Within r2SCAN+rVV10, Bi5Se5S2 (C2/m) is found to have a shear modulus of 15 GPa and a modulus of elasticity in tension of 40 GPa.

PtHf2N (Cmcm) was studied in r²SCAN, where its shear modulus equals 82 GPa and its modulus of elasticity in tension equals 219 GPa.